Relaxed structures from a DFT study of interstitial O near the interface of amorphous HfO2 on amorphous In2O3

They can include metastable forms and reference structures, such as a clean host or a free molecule. Learned potentials proposed many of the starting structures, and made any amorphous part.

A periodic cell (Hf80In104O317, charge +2), relaxed in HSE06:
501
Lattice="11 11 0 -11 11 0 0 0 26.2338" pbc="T T T"
O -0.125 9.493 0.024
O -0.117 20.501 0.04
Hf -3.289 8.123 0.243
Hf -5.501 5.543 0.318
O -1.489 7.172 0.308
Hf 7.715 8.128 0.261
O -5.209 9.474 0.281
O 5.785 9.47 0.293
O -1.486 18.192 0.337
O -0.022 4.554 0.42
Hf 5.521 5.538 0.353
O -0.03 15.535 0.405
O 3.805 17.489 0.541
O 3.829 6.486 0.553
In -1.177 11.223 0.631
In 9.828 11.236 0.641
O -9.949 11.862 0.569
O 1.045 11.851 0.553
In 1.76 5.701 0.652
O -3.268 11.834 0.73
O 7.733 11.85 0.742
In 1.738 16.696 0.686
O 2.704 3.688 1
O 2.703 14.681 0.986
O -8.25 9.728 1.111
O 2.745 9.718 1.098
In 0.757 2.9 1.406
In -6.76 8.33 1.399
In 4.238 8.33 1.41
In -5.28 11.367 1.385
In 5.727 11.364 1.395
In 0.755 13.883 1.378
O -4.547 7.173 1.623
O 6.474 7.168 1.649
O -7.22 12.305 1.603
O 3.783 12.3 1.593
O -2.362 9.332 1.698
O 8.633 9.354 1.712
O -1.097 1.971 1.903
In -0.294 8.349 1.92
O -1.105 12.965 1.886
In -0.303 19.366 1.937
In -3.057 13.87 2.029
In 7.945 13.861 2.029
O 1.485 7.276 2.107
O -5.443 15.646 2.123
O 5.55 15.648 2.088
O 1.476 18.296 2.116
In 2.108 11.179 2.435
In -8.893 11.182 2.455
O -4.889 13.051 2.609
O 6.111 13.053 2.617
In -6.812 14.107 2.692
In 4.193 14.105 2.676
O 1.005 4.793 2.897
O 1.005 15.807 2.871
O -2.736 4.715 3.019
O -2.729 15.724 3.02
O 0.205 10.192 3.071
O 0.194 21.211 3.099
O -5.379 10.241 3.234
O 5.643 10.24 3.247
O 1.356 1.983 3.289
In -3.555 9.235 3.347
O 1.353 12.984 3.267
In -4.457 5.934 3.415
O -6.814 7.615 3.385
O 4.175 7.617 3.393
In 7.469 9.233 3.377
In -4.441 16.94 3.44
In -0.854 5.348 3.602
In -0.849 16.367 3.608
In 2.335 6.503 3.822
O -0.956 7.448 3.754
In 2.348 17.506 3.811
O -0.985 18.464 3.761
In -0.709 1.461 3.93
In -0.712 12.48 3.911
O -2.747 13.031 4.087
O 8.255 13.02 4.092
O 3.476 4.555 4.174
O 3.483 15.553 4.152
O -3.817 7.583 4.448
O 7.168 7.593 4.495
O -8.343 10.606 4.509
O 2.671 10.599 4.476
In -4.674 12.005 4.54
In 1.569 3.644 4.649
In 6.34 11.995 4.55
O -6.652 13.062 4.636
O 4.357 13.061 4.626
In 1.573 14.652 4.622
O -0.566 14.467 4.748
O -0.57 3.452 4.765
In -6.803 9.107 4.859
In 4.204 9.104 4.866
O -3.146 10.472 4.945
In 0.792 9.646 5.037
O 7.876 10.465 4.978
In 0.781 20.631 5.061
O 2.21 8.095 5.343
O 2.215 19.091 5.318
O -4.603 5.05 5.393
O -4.606 16.051 5.411
In -2.706 3.606 5.492
In -2.698 14.607 5.496
O 1.281 5.621 5.585
In -2.053 7.528 5.62
O 1.275 16.619 5.561
O -0.304 0.499 5.707
O -1.779 5.502 5.67
O -0.316 11.495 5.668
O -1.784 16.512 5.675
In -2.057 18.537 5.656
In -6.23 14.779 5.8
In 4.781 14.772 5.789
O -5.925 10.747 6.145
O 5.085 10.739 6.147
In -7.805 11.928 6.114
In 3.198 11.937 6.075
O -4.316 13.433 6.185
O 6.686 13.432 6.195
O 1.812 2.582 6.421
O 1.81 13.59 6.389
O -0.661 8.926 6.453
O -0.666 19.916 6.473
O -6.377 7.969 6.627
O 4.622 7.964 6.637
In -2.042 10.596 6.639
In 8.994 10.584 6.676
In -0.244 4.958 6.994
In 2.598 6.771 7.028
In -0.239 15.957 6.99
In 2.598 17.761 6.998
In -4.996 6.379 7.115
In 6 6.376 7.117
O 4.167 5.259 7.247
O -3.418 7.88 7.16
O 7.56 7.874 7.219
O 4.163 16.252 7.211
O -1.348 3.132 7.442
O -6.796 13.411 7.443
O 4.204 13.384 7.439
O -1.373 14.141 7.419
In 0.337 1.602 7.534
O 1.894 10.95 7.509
In 0.325 12.606 7.495
O -9.111 10.931 7.582
In -5.008 12.402 7.81
In 6.002 12.394 7.825
In -5.288 9.375 7.856
In 5.731 9.37 7.85
O 1.557 5.047 8.145
O -3.615 10.798 8.07
O 7.414 10.794 8.08
O 1.544 16.033 8.136
O -0.939 6.461 8.309
O -0.907 11.128 8.347
O -0.922 17.44 8.314
O 10.147 11.103 8.409
In 2.955 3.636 8.55
In 0.28 9.261 8.479
In 2.966 14.651 8.516
O -3.737 5.179 8.597
O -3.747 16.216 8.621
O 1.656 18.689 8.574
In 0.364 20.272 8.595
O 1.68 7.727 8.655
O -6.287 11.001 8.946
O 4.733 10.978 8.964
In -2.76 7.186 9.064
O -5.061 7.709 9.098
In -2.703 18.16 9.078
O 5.839 7.731 9.153
In -2.299 3.514 9.337
O 1.5 13.205 9.313
In -2.329 14.507 9.322
O 1.525 2.172 9.37
In 2.692 11.416 9.464
O -4.397 13.466 9.526
In -8.33 11.33 9.556
O 6.626 13.405 9.556
In 0.639 6.047 9.715
O -1.489 8.888 9.712
In 0.677 17.047 9.728
O -1.45 19.855 9.716
O -0.537 4.328 10.014
In -2.367 10.826 9.998
In 8.674 10.822 10.009
O -0.598 15.352 10.021
O 4.018 4.218 10.212
O 1.225 10.17 10.195
O 4.037 15.193 10.165
In 6.023 15.491 10.153
In -5.004 15.568 10.164
O -9.606 9.957 10.405
O -1.683 1.821 10.626
O -1.746 12.821 10.606
O -4.363 10.061 10.849
O 6.72 10.067 10.846
In -5.375 11.897 10.751
In 5.617 11.858 10.793
In 0.351 2.842 11.105
In -5.375 7.984 11.147
In 0.378 13.893 11.086
O -3.165 7.265 11.159
In 5.89 8.095 11.173
O 3.642 12.122 11.223
O -3.085 18.269 11.197
O -3.189 4.255 11.292
O -7.341 12.067 11.263
O 3.54 18.417 11.261
O 0.267 7.197 11.384
O -3.281 15.311 11.352
O 1.668 4.927 11.537
O 1.642 15.774 11.521
O 0.422 18.153 11.454
In 1.481 8.844 11.643
O -5.302 5.879 11.718
O 5.584 6.027 11.704
In -1.324 19.266 11.839
O 3.349 7.713 11.942
In -1.516 8.264 11.867
In 1.971 19.594 11.859
In 3.631 16.404 11.952
In 3.637 5.282 12.089
O -2.076 10.288 12.127
O 9.033 10.288 12.084
In -2.716 13.627 12.407
In 8.296 13.602 12.427
O -4.346 12.318 12.473
O 6.7 12.252 12.476
In -3.384 5.828 12.735
O 1.092 12.747 12.735
O 1.103 1.732 12.757
In -3.391 16.85 12.822
O -0.751 3.694 12.862
In 3.137 13.159 12.94
O -0.793 14.683 12.858
In 0.196 5.544 12.963
O 2.989 9.657 12.964
In -7.835 13.079 12.972
In 0.21 16.508 12.969
In -4.012 10.352 13.115
O -6.529 14.619 13.15
O 4.425 14.704 13.114
O 3.25 8.284 13.24
O -5.202 8.671 13.165
O 5.844 8.749 13.191
In 7.17 10.355 13.2
O 0.118 9.019 13.287
O 0.2 20.008 13.315
O -1.553 6.763 13.42
O -1.554 17.767 13.423
O -7.896 9.058 13.547
In 10.248 10.808 13.684
In -0.897 10.768 13.763
O -1.761 12.612 13.996
O 9.295 12.607 14.009
O 3.995 5.97 14.204
O 7.221 14.477 14.177
O -3.756 14.645 14.227
O 3.979 17.082 14.175
O 1.562 4.075 14.27
O 1.503 15.071 14.286
Hf 0.177 13.638 14.528
Hf 0.194 2.68 14.553
O -4.294 5.999 14.578
O 8.839 9.408 14.647
O -7.292 11.953 14.592
O 3.643 12.07 14.625
O -4.489 17.218 14.601
Hf -6.494 8.082 14.723
O -2.191 9.29 14.711
O 0.795 17.491 14.742
O 0.775 6.465 14.765
Hf 4.893 7.899 14.823
In -8.742 10.419 14.81
Hf 5.395 15.308 14.803
In 2.305 10.473 14.87
Hf -5.633 15.308 14.868
O 0.558 0.577 15.13
O -4.089 11.325 15.112
O 6.951 11.348 15.147
O 0.512 11.52 15.099
Hf -0.533 7.97 15.191
Hf -0.52 18.991 15.152
Hf 2.428 5.515 15.547
Hf 2.429 16.508 15.531
Hf -3.048 13.217 15.599
Hf 7.992 13.217 15.621
O -1.283 3.614 15.668
O 1.297 8.833 15.652
O 4.119 9.699 15.679
O -1.288 14.557 15.667
O 1.187 19.886 15.749
O -4.819 8.402 15.823
O 6.48 8.458 15.877
O 3.606 14.861 15.922
O 3.605 3.869 15.967
O -7.145 9.749 16.095
Hf 5.005 11.612 16.145
Hf -6.072 11.604 16.22
O -5.084 13.581 16.248
O 5.936 13.586 16.243
O -1.765 6.521 16.276
O 3.433 7.22 16.328
O -1.773 17.414 16.262
O 3.325 18.208 16.332
Hf -3.857 6.814 16.447
Hf 8.099 10.021 16.529
Hf -2.925 10.06 16.506
O -1.837 11.796 16.535
O 0.957 2.478 16.586
O 9.198 11.778 16.566
O 0.953 13.395 16.558
Hf -3.726 17.781 16.602
O -5.289 5.331 16.706
O -5.204 16.311 16.751
O -0.913 9.348 16.912
O -1.02 20.164 16.897
Hf -1.593 4.723 17.297
Hf -1.558 15.629 17.306
Hf 0.136 0.837 17.417
O 1.776 5.085 17.401
Hf 2.235 8.444 17.407
Hf 0.13 11.745 17.385
O 1.758 16.023 17.376
Hf 2.276 19.543 17.401
O -2.94 3.213 17.481
O -4.731 10.709 17.474
O 6.262 10.662 17.481
O -2.941 14.16 17.491
O 3.714 12.077 17.587
O -7.347 12.157 17.63
Hf 2.602 14.1 17.621
Hf 2.597 3.138 17.68
O -3.165 8.358 17.75
O 1.596 10.388 17.781
O 7.852 8.293 17.893
O -9.534 10.413 17.935
Hf 6.257 14.963 18.001
O 0.636 7.458 18.103
Hf -4.713 14.935 18.061
O 0.691 18.456 18.133
O -3.345 5.598 18.243
O -3.28 16.537 18.318
O 4.433 14.365 18.546
O -6.564 14.409 18.586
O -0.368 4.436 18.782
Hf -1.104 8.604 18.833
O -2.516 10.359 18.805
O 8.515 10.357 18.798
O -0.342 15.392 18.793
O 1.539 12.631 18.918
Hf -1.037 19.568 18.877
O -0.896 1.552 19.046
O 1.519 1.697 18.956
O -0.878 12.515 19.02
O 3.204 9.028 19.138
Hf -4.433 9.66 19.135
O -7.81 9.051 19.203
Hf 6.6 9.64 19.15
Hf 1.213 5.809 19.397
O -5.156 7.829 19.394
O 5.845 7.808 19.4
Hf -8.075 11.146 19.405
Hf 2.974 11.121 19.352
Hf 1.238 16.797 19.371
O 3.126 6.325 19.56
O 2.171 14.856 19.619
O 3.154 17.28 19.576
O 2.159 3.901 19.656
O -1.971 7.185 19.916
O -6.018 10.718 19.918
O 4.989 10.65 19.951
O -1.929 18.165 19.964
Hf 0.289 13.88 20.127
O -4.854 15.448 20.12
O 6.137 15.44 20.077
Hf 0.251 2.921 20.155
Hf -3.863 6.373 20.238
O -0.492 9.884 20.24
Hf -3.842 17.384 20.282
O -0.501 20.882 20.294
Hf -2.034 11.572 20.427
Hf 8.977 11.554 20.437
Hf -6.976 7.667 20.535
Hf 4.033 7.684 20.526
Hf 4.122 14.608 20.519
O 0.48 7.411 20.63
O -3.772 12.778 20.613
O 7.233 12.755 20.611
Hf -6.885 14.63 20.559
O 0.498 18.418 20.634
O 3.7 12.646 20.78
O -7.332 12.673 20.812
O -3.792 10.211 21.052
O 7.238 10.198 21.061
O 0.292 4.885 21.182
O -9.065 10.72 21.227
O 1.951 10.702 21.192
O 0.321 15.876 21.166
O -2.561 5.101 21.288
O -1.361 13.417 21.331
O -2.549 16.095 21.326
O -1.385 2.432 21.352
O -5.525 6.645 21.523
O 5.468 6.655 21.534
Hf -5.343 11.741 21.562
Hf 5.667 11.729 21.563
Hf 0.852 9.072 21.746
Hf 7.457 14.456 21.841
Hf 0.856 20.063 21.771
Hf -1.102 6.509 21.855
Hf -3.555 14.469 21.861
Hf -1.068 17.489 21.869
O 1.114 2.447 22
O 3.219 4.698 21.985
O -3.194 7.546 22.024
O 2.768 8.049 22.05
O 1.137 13.43 21.979
O 3.234 15.673 21.957
O -3.196 18.539 22.046
O 5.399 13.807 22.145
O 2.782 19.043 22.072
O -5.612 13.813 22.164
O -1.662 11.076 22.369
O 9.34 11.083 22.394
O -0.99 8.489 22.649
O -6.73 10.903 22.738
O 4.275 10.896 22.74
O -0.982 19.475 22.67
Hf 2.514 12.036 22.801
Hf -8.496 12.052 22.824
Hf -2.949 9.524 22.893
Hf 8.063 9.523 22.91
Hf 1.333 4.423 23.022
Hf 1.358 15.41 22.997
O -4.537 4.767 23.179
O 0.669 6.434 23.178
O -4.551 15.773 23.202
O 0.697 17.425 23.168
Hf -0.749 1.742 23.294
Hf -0.738 12.73 23.276
Hf -4.525 6.786 23.403
Hf 6.455 6.799 23.419
O -4.207 11.294 23.504
O 6.792 11.292 23.509
O -2.754 13.749 23.516
O 8.233 13.742 23.512
O -4.845 8.82 23.636
O 6.159 8.825 23.647
Hf -6.569 15.392 23.648
Hf 4.446 15.378 23.617
O 1.135 8.992 23.843
O 0.851 11.543 23.799
O -10.154 11.556 23.825
O -7.989 13.808 23.827
O 3.028 13.79 23.803
O -1.748 6.235 23.927
O 1.14 19.988 23.868
O -0.219 3.611 24.006
O 4.55 6.428 24.013
Hf 2.595 7.287 24.032
O -0.199 14.592 23.983
O -1.719 17.225 23.951
O 4.573 17.415 24.022
Hf 2.604 18.27 24.05
O 2.508 5.205 24.488
O 2.532 16.188 24.459
Hf -5.979 10.278 24.555
Hf 5.023 10.284 24.559
Hf -0.541 7.844 24.713
Hf -0.539 18.839 24.735
O -2.433 8.973 24.807
O 8.571 8.974 24.823
O -7.506 8.915 24.935
O 3.492 8.916 24.919
O -7.839 11.443 24.873
O 3.158 11.439 24.871
O -1.616 12.068 25.005
O 9.377 12.077 25.02
Hf -3.541 12.723 25.101
Hf 7.455 12.737 25.107
In -1.573 4.676 25.308
In -1.567 15.632 25.28
O -4.111 6.542 25.428
O -4.12 17.554 25.44
Hf -9.235 10.135 25.544
Hf 1.764 10.125 25.532
O -6.02 14.902 25.543
O 4.99 14.889 25.518
O 1.241 7.292 25.613
O -5.499 12.119 25.575
O 5.504 12.115 25.582
O 1.235 18.26 25.618
In -7.438 13.253 25.89
In 3.569 13.252 25.874
O -3.099 3.531 26.177
O -3.107 14.522 26.174

A periodic cell (Hf80In104O317, charge +1, net moment 1 μB), relaxed in HSE06:
501
Lattice="11 11 0 -11 11 0 0 0 26.2338" pbc="T T T"
O -0.127 9.503 0.036
O -0.122 20.495 0.015
Hf -3.3 8.135 0.236
Hf 7.732 8.129 0.247
Hf -5.426 5.496 0.323
O -1.491 7.187 0.32
O -5.22 9.465 0.295
O 5.81 9.482 0.284
Hf -5.45 16.529 0.337
O -1.47 18.175 0.307
O -0.029 4.549 0.382
O -0.002 15.537 0.397
O 3.875 17.451 0.483
In 1.775 5.672 0.579
O 3.854 6.473 0.55
In -1.181 11.238 0.635
O 1.046 11.841 0.584
O -9.968 11.852 0.575
In 1.799 16.665 0.558
In 9.822 11.225 0.661
O -3.278 11.857 0.741
O 7.721 11.876 0.753
O 2.694 3.675 0.997
O 2.702 14.668 0.992
O -8.251 9.713 1.099
O 2.75 9.684 1.146
In 0.731 2.899 1.412
In -6.79 8.289 1.363
In 4.294 8.323 1.39
In -5.291 11.355 1.395
In 5.716 11.365 1.402
In 0.749 13.9 1.433
O -4.512 7.132 1.598
O 6.483 7.162 1.623
O -7.233 12.294 1.607
O 3.766 12.284 1.603
O -2.367 9.362 1.681
O 8.654 9.357 1.687
O -1.117 1.973 1.932
In -0.292 8.337 1.912
O -1.109 12.96 1.917
In -0.248 19.304 1.897
In -3.065 13.87 2.041
In 7.912 13.854 2.028
O 1.552 18.223 2.049
O 1.437 7.175 2.093
O -5.419 15.632 2.105
O 5.534 15.63 2.109
In -8.906 11.161 2.452
In 2.101 11.164 2.471
O -4.895 13.035 2.618
O 6.085 13.042 2.64
In -6.792 14.096 2.677
In 4.173 14.084 2.696
O 0.919 4.677 2.869
O 0.991 15.746 2.903
O -2.72 15.735 2.982
O -2.815 4.69 3.143
O 0.207 10.154 3.086
O 0.239 21.115 3.051
O 5.641 10.22 3.236
O 1.311 1.935 3.3
In -3.524 9.28 3.344
O -5.381 10.235 3.256
O 1.338 12.957 3.303
In -4.65 6.036 3.434
O -6.735 7.523 3.362
O 4.211 7.599 3.369
In 7.492 9.252 3.358
In -4.431 16.933 3.429
In -0.873 5.364 3.582
In -0.851 16.325 3.631
O -1.013 7.445 3.715
O -0.928 18.424 3.734
In 2.382 6.473 3.761
In 2.34 17.436 3.781
In -0.74 12.458 3.948
In -0.744 1.508 3.984
O 3.475 4.548 4.118
O -2.771 13.047 4.105
O 8.225 13.019 4.082
O 3.461 15.533 4.166
O -3.866 7.64 4.439
O 7.213 7.591 4.442
O -8.326 10.572 4.505
O 2.653 10.587 4.522
In 1.592 3.603 4.601
In -4.682 12.001 4.566
In 6.311 11.978 4.581
O 4.321 13.045 4.641
O -6.664 13.06 4.635
In 1.551 14.614 4.669
In -6.785 9.069 4.832
In 4.215 9.095 4.846
O -0.583 14.428 4.78
O -0.594 3.474 4.882
O -3.121 10.494 4.954
O 7.889 10.48 4.956
In 0.79 20.588 5.024
In 0.774 9.604 5.056
O 2.238 19.036 5.249
In -2.896 3.75 5.268
O 2.225 8.066 5.253
O -4.693 5.101 5.376
O -4.599 16.04 5.396
O 1.283 5.598 5.489
In -2.105 7.542 5.588
In -2.709 14.592 5.551
O 1.244 16.589 5.573
In -2.034 18.518 5.624
O -0.3 0.46 5.686
O -1.813 5.527 5.66
O -0.316 11.472 5.705
O -1.78 16.491 5.684
In 4.743 14.75 5.814
In -6.223 14.764 5.797
O 5.091 10.732 6.119
In -7.812 11.907 6.121
In 3.204 11.895 6.131
O -5.927 10.74 6.155
O -4.335 13.42 6.214
O 6.66 13.482 6.187
O 1.797 2.55 6.377
O -0.7 8.89 6.443
O 1.814 13.547 6.432
O -0.636 19.883 6.438
O -6.399 7.968 6.626
O 4.627 7.966 6.619
In 9.001 10.535 6.669
In -2.035 10.56 6.678
In -0.225 4.789 6.808
In 2.615 6.732 6.903
In -0.26 15.956 7.044
In 2.569 17.733 6.975
In 6.011 6.373 7.139
O 4.15 5.261 7.17
In -5.054 6.37 7.169
O -3.446 7.862 7.152
O 7.597 7.894 7.166
O 4.13 16.235 7.217
O -6.815 13.405 7.447
O 4.206 13.363 7.45
O -1.376 14.109 7.425
In 0.345 1.56 7.545
In 0.316 12.605 7.54
O -9.095 10.917 7.601
O 1.857 10.901 7.592
O -1.166 3.112 7.673
In -5.335 9.398 7.855
In 5.747 9.353 7.869
In -5.024 12.405 7.856
In 6.028 12.422 7.86
O 7.411 10.805 8.05
O 1.513 5 8.067
O -3.621 10.779 8.079
O 1.554 16.014 8.141
O 1.493 7.694 8.341
O -1.225 5.982 8.429
O -0.905 11.126 8.402
O 10.149 11.055 8.391
O -0.92 17.44 8.356
In 2.944 14.601 8.54
In 2.944 3.639 8.566
O -3.851 5.17 8.618
In 0.393 9.404 8.553
O -3.698 16.169 8.555
O 1.67 18.68 8.56
In 0.373 20.255 8.604
O 4.705 10.929 8.927
O -6.307 11.012 8.987
In -2.853 7.213 9.059
O 5.94 7.646 9.091
O -5.086 7.743 9.097
In -2.731 18.184 9.075
O 1.515 2.155 9.344
In -2.02 3.971 9.38
O 1.538 13.123 9.369
In -2.281 14.464 9.353
In 0.58 6.175 9.473
O -1.437 8.83 9.632
In -8.33 11.342 9.596
In 2.699 11.312 9.574
O -4.405 13.425 9.567
O 6.492 13.287 9.669
In 0.699 17.039 9.744
O -1.438 19.861 9.699
O -0.497 15.272 9.937
In -2.421 10.798 10.031
In 8.657 10.822 9.992
O 4.092 4.348 10.077
In -4.917 15.537 10.135
O 4.005 15.146 10.187
In 6.016 15.321 10.168
O 1.439 9.887 10.372
O -9.605 9.958 10.422
O -0.308 4.514 10.465
O -1.619 1.84 10.61
O -1.726 12.757 10.613
O 6.716 9.934 10.765
O -4.406 10.082 10.839
In 5.628 11.7 10.814
In -5.466 11.942 10.832
In 0.376 2.635 11.106
In -5.376 7.966 11.149
In 0.443 13.903 11.128
O -3.116 4.241 11.243
O -3.113 7.321 11.151
In 5.703 7.985 11.164
O -3.067 18.274 11.175
O 0.527 7.075 11.302
O 3.581 7.4 11.325
O 3.671 11.928 11.326
O -7.431 12.226 11.305
O -3.144 15.251 11.271
O 3.555 18.408 11.27
O 0.445 18.174 11.445
O 1.643 15.804 11.53
O -5.275 5.833 11.657
O 5.778 5.899 11.731
In -1.29 8.222 11.701
O 1.979 4.181 11.823
In -1.327 19.257 11.814
In 1.976 8.554 11.886
In 3.642 16.39 11.943
In 1.982 19.588 11.871
In 3.729 5.381 11.961
O -2.071 10.183 12.136
O 9.015 10.264 12.069
In 8.299 13.535 12.392
In -2.675 13.578 12.408
O 6.748 12.135 12.471
O -4.308 12.281 12.467
In 0.267 5.296 12.555
In -3.384 5.831 12.669
In -3.299 16.825 12.739
O 0.938 1.435 12.791
O 1.172 12.781 12.772
O -0.768 14.672 12.842
O -0.74 3.541 12.929
In 3.223 13.078 12.963
In -8.03 13.405 12.995
In 0.228 16.524 13.005
In -4.004 10.32 13.065
O -6.444 14.701 13.147
O 4.413 14.695 13.108
O -1.477 6.627 13.216
O -5.188 8.643 13.158
O 5.753 8.73 13.185
O 0.148 8.937 13.182
In 7.19 10.244 13.259
O 0.178 20.039 13.313
In 10.442 10.952 13.392
O -1.496 17.772 13.403
O -7.89 9.099 13.533
O 2.985 9.051 13.628
In -0.877 10.654 13.786
O 9.212 12.5 14.028
O -1.7 12.552 13.995
O 7.164 14.453 14.118
O 4.004 6.051 14.195
O 1.014 6.445 14.174
O -3.732 14.511 14.156
O 3.995 17.093 14.162
O 1.457 15.133 14.312
O 1.656 3.758 14.351
O -4.255 6.007 14.529
Hf 0.185 13.633 14.528
Hf 0.105 2.602 14.642
O 3.695 11.955 14.624
O -7.338 12.085 14.558
O -4.242 17.003 14.581
Hf -6.494 8.111 14.722
Hf 4.461 8.071 14.71
O 8.722 9.289 14.716
O 0.82 17.573 14.746
Hf -0.54 7.594 14.828
O -2.039 9.166 14.847
In -8.733 10.508 14.766
Hf -5.555 15.327 14.814
Hf 5.395 15.331 14.788
In 2.22 10.442 14.891
O -4.06 11.279 15.082
O 0.501 11.505 15.099
O 0.493 0.545 15.209
O 6.882 11.332 15.174
Hf -0.527 19.066 15.151
Hf 2.381 5.449 15.408
Hf 2.428 16.542 15.519
O -1.378 3.569 15.616
Hf -3.025 13.239 15.585
Hf 7.933 13.223 15.601
O -1.286 14.592 15.652
O 1.218 19.942 15.732
O -4.814 8.399 15.83
O 6.056 8.351 15.872
O 0.835 8.79 15.855
O 3.596 14.881 15.903
O 3.597 3.924 16.036
O -7.112 9.8 16.021
O -1.77 6.455 16.093
O 3.778 9.726 16.123
Hf -6.06 11.635 16.127
O 3.108 7.219 16.238
Hf 4.955 11.621 16.215
O -5.078 13.597 16.215
O 5.909 13.604 16.26
O -1.749 17.536 16.276
O 3.35 18.239 16.319
Hf -3.814 6.824 16.397
Hf -3.846 17.84 16.446
Hf -2.886 10.091 16.504
Hf 8.104 10.101 16.516
O 0.984 13.404 16.531
O 0.551 5.33 16.562
O -1.855 11.849 16.558
O 9.132 11.846 16.617
O 0.864 2.464 16.705
O -5.253 5.357 16.669
O -5.284 16.366 16.726
O -0.932 20.405 16.943
O -0.717 9.733 17.144
Hf -1.489 4.724 17.245
Hf -1.585 15.737 17.256
Hf 0.078 0.737 17.423
O 1.668 5.123 17.443
Hf 2.234 8.546 17.446
O -4.727 10.713 17.436
Hf 0.121 11.778 17.425
O -2.965 14.249 17.447
O 1.765 16.072 17.372
Hf 2.274 19.566 17.372
O -2.928 3.242 17.469
O 6.252 10.69 17.496
O -7.353 12.159 17.579
Hf 2.603 14.137 17.617
Hf 2.63 3.007 17.663
O -2.984 8.366 17.675
O 7.829 8.381 17.744
O 3.729 12.21 17.66
O 1.661 10.485 17.794
O -9.481 10.413 17.962
Hf -4.742 14.996 18.012
Hf 6.297 15.007 17.987
O 0.688 18.498 18.11
O -3.292 5.648 18.211
O 0.645 7.539 18.287
O -3.338 16.617 18.256
O 4.429 14.508 18.535
O -6.555 14.37 18.592
O -2.53 10.383 18.828
O 8.498 10.367 18.844
O -0.371 15.448 18.76
Hf -1.047 19.614 18.845
O -0.387 4.475 18.873
Hf -1.064 8.636 18.903
O 1.508 12.676 18.942
O 1.543 1.658 19.015
O -0.908 12.549 19.047
O -0.888 1.547 19.069
Hf -4.445 9.71 19.123
Hf 6.593 9.652 19.135
O 3.165 9.042 19.206
O -7.75 9.05 19.173
Hf 1.229 16.822 19.341
O 5.834 7.83 19.397
O -5.095 7.856 19.353
Hf -8.069 11.138 19.415
Hf 2.965 11.17 19.365
Hf 1.16 5.87 19.526
O 2.159 3.919 19.603
O 3.104 6.321 19.589
O 2.15 14.89 19.619
O 3.158 17.28 19.576
O 4.981 10.687 19.934
O -6.002 10.767 19.909
O -1.973 18.22 19.922
O -1.922 7.192 19.956
Hf 0.263 2.925 20.139
Hf 0.257 13.932 20.121
O -4.866 15.472 20.093
O 6.193 15.457 20.07
Hf -3.812 6.386 20.201
Hf -3.857 17.395 20.229
O -0.505 9.914 20.317
O -0.486 20.9 20.276
Hf -6.95 7.671 20.5
Hf 4.024 7.688 20.541
Hf -2.054 11.606 20.451
Hf 8.962 11.585 20.451
Hf -6.898 14.653 20.545
Hf 4.119 14.669 20.501
O -3.782 12.805 20.625
O 7.23 12.784 20.627
O 0.474 18.428 20.606
O 0.495 7.435 20.774
O -7.328 12.694 20.831
O 3.707 12.702 20.762
O -3.804 10.241 21.064
O 7.202 10.227 21.074
O 0.308 4.908 21.246
O -9.046 10.718 21.228
O 1.958 10.746 21.21
O 0.297 15.905 21.157
O -2.558 5.138 21.333
O -1.387 13.464 21.347
O -2.56 16.126 21.294
O -1.385 2.459 21.363
O -5.488 6.652 21.472
O 5.468 6.653 21.524
Hf 5.646 11.765 21.539
Hf -5.349 11.775 21.572
Hf 0.853 20.07 21.74
Hf 0.861 9.129 21.809
Hf 7.456 14.487 21.848
Hf -1.091 17.522 21.838
Hf -1.109 6.541 21.924
Hf -3.551 14.497 21.855
O 1.113 2.461 22.008
O 3.202 4.71 21.995
O -3.179 7.59 22.036
O 1.12 13.469 21.977
O 3.216 15.698 21.963
O -3.198 18.564 22.033
O 2.79 19.056 22.021
O 2.788 8.075 22.085
O 5.391 13.852 22.139
O -5.615 13.849 22.168
O -1.687 11.119 22.394
O 9.334 11.099 22.398
O -0.985 19.5 22.649
O -0.984 8.528 22.709
O -6.731 10.918 22.742
O 4.274 10.948 22.749
Hf -8.502 12.065 22.821
Hf 2.492 12.071 22.812
Hf 8.049 9.54 22.898
Hf -2.952 9.551 22.912
Hf 1.338 15.44 22.985
Hf 1.336 4.425 23.056
O 0.697 17.463 23.144
O -4.542 4.784 23.202
O -4.542 15.791 23.204
Hf -0.754 1.754 23.298
O 0.66 6.441 23.264
Hf -0.754 12.771 23.285
Hf -4.538 6.807 23.37
Hf 6.458 6.815 23.396
O -2.774 2.772 23.534
O -4.219 11.319 23.524
O 6.798 11.311 23.539
O -2.775 13.768 23.52
O -4.848 8.839 23.642
O 6.146 8.842 23.633
Hf -6.558 15.397 23.638
Hf 4.44 15.39 23.61
O -10.16 11.574 23.829
O 0.827 11.569 23.781
O -7.997 13.822 23.832
O 3.015 13.811 23.815
O 1.15 20.015 23.831
O 1.161 9.02 23.876
O -1.713 17.242 23.927
O 4.543 17.438 23.925
O -0.23 3.615 24.014
O -1.76 6.259 23.957
O 4.554 6.431 24.004
O -0.215 14.636 23.983
Hf 2.608 18.299 24.001
Hf 2.612 7.304 24.052
O 2.513 5.217 24.53
O 2.506 16.213 24.478
Hf -5.981 10.296 24.555
Hf 5.024 10.305 24.553
Hf -0.53 7.864 24.745
Hf -0.53 18.856 24.7
O -2.434 9.007 24.827
O 8.57 8.977 24.808
O -7.505 8.922 24.919
O 3.138 11.439 24.882
O -7.847 11.45 24.874
O 3.519 8.921 24.951
O -1.622 12.114 25.026
O 9.372 12.099 25.041
Hf 7.445 12.739 25.105
Hf -3.552 12.754 25.114
In -1.597 4.671 25.297
In -1.567 15.68 25.305
O -4.126 6.57 25.397
O -4.107 17.562 25.418
Hf -9.243 10.133 25.532
O -6.012 14.894 25.53
O 4.98 14.887 25.507
O 1.272 7.352 25.646
Hf 1.783 10.11 25.589
O -5.508 12.124 25.594
O 5.489 12.126 25.594
O 1.251 18.302 25.59
In -7.442 13.254 25.89
In 3.556 13.25 25.88
O -3.154 3.582 26.202
O -3.114 14.558 26.184
